At the a search for surface states (r2SCAN) level, ScLaTeO6 [P-31c] shows a computed energy depth to which empty surface states extend into the bandgap of 0.79 eV, a computed extent of occupied surface states into the band gap of 0.49 eV and a computed energy range of the band gap covered by surface states of 1.28 eV.